Simulation summary

When Pd2Tl3 (space group P-3m1) is calculated with HSE06 (remark: without LO-TO splitting), the highest phonon wavenumber at q = 0 (without LO–TO splitting) is 145 cm-1.
We ran GGA-PBEsol on Cd5Sn3Se8 (space group R-3m) (+1.5% biaxial strain in the (0001) plane) (remark: without LO-TO splitting) and found that its highest phonon wavenumber at q = 0 (without LO–TO splitting) is 150 cm-1.
We ran PET-OMat-S (machine-learned potential) on Ca2InSn (space group P4/mmm) (remark: without LO-TO splitting) and found that its highest phonon wavenumber at q = 0 (without LO–TO splitting) is 198 cm-1.
We ran rVV10 on Hf2SSeTe2 (space group P3m1) (remark: without LO-TO splitting) and found that its highest phonon wavenumber at q = 0 (without LO–TO splitting) is 282 cm-1.
When TiN (space group P-62m) (on the lattice of TiO) is calculated with SevenNet-0 (machine-learned potential) (remark: without LO-TO splitting), the highest phonon wavenumber at q = 0 (without LO–TO splitting) is 577 cm-1.
We ran r²SCAN on CsZn2BO3Cl2 (space group R32) (-1.5% biaxial strain in the (0001) plane) (remark: without LO-TO splitting) and found that its highest phonon wavenumber at q = 0 (without LO–TO splitting) is 1280 cm-1.
When MgPdO3 (space group P6_322) is calculated with GGA-PBEsol (remark: without LO-TO splitting), the highest phonon wavenumber at q = 0 (without LO–TO splitting) is 609 cm-1.
We ran HSE06 on LaPdCuZn (space group R3m) (-1.2% biaxial strain in the (11-20) plane) (remark: without LO-TO splitting) and found that its highest phonon wavenumber at q = 0 (without LO–TO splitting) is 193 cm-1.
We ran optB88-vdW on TiRhCuSn (space group F-43m) (remark: without LO-TO splitting) and found that its highest phonon wavenumber at q = 0 (without LO–TO splitting) is 198 cm-1.
We ran r²SCAN on PbSi5C6 (space group Pmm2) (remark: without LO-TO splitting) and found that its highest phonon wavenumber at q = 0 (without LO–TO splitting) is 892 cm-1.
We ran GGA-PBEsol on In3Ga2AlP6 (space group C222) (remark: without LO-TO splitting) and found that its highest phonon wavenumber at q = 0 (without LO–TO splitting) is 415 cm-1.
When Cu3BiSe4 (space group C2/m) is calculated with PET-OMAD-S (machine-learned potential) (remark: without LO-TO splitting), the highest phonon wavenumber at q = 0 (without LO–TO splitting) is 243 cm-1.
We ran PET-OMAD-S+D3(BJ) (machine-learned potential) on HfSeH2 (space group R-3m) (remark: without LO-TO splitting) and found that its highest phonon wavenumber at q = 0 (without LO–TO splitting) is 1386 cm-1.
We ran HSE06 on Cd2Zn3O5 (space group Cm) (+2.4% uniaxial strain along [100]) (remark: without LO-TO splitting) and found that its highest phonon wavenumber at q = 0 (without LO–TO splitting) is 538 cm-1.
When MgRhSb (space group F-43m) is calculated with LDA (remark: without LO-TO splitting), the highest phonon wavenumber at q = 0 (without LO–TO splitting) is 253 cm-1.
We ran MACE-MPA-0 (machine-learned potential) on TaRh3 (space group P6_3/mmc) (remark: without LO-TO splitting) and found that its highest phonon wavenumber at q = 0 (without LO–TO splitting) is 249 cm-1.